DFT-LDA run on TiPt3Si3Ge in Pm finished: electronic density of states near the Fermi level (within about 0.4 eV) = 0.505 states/eV per atom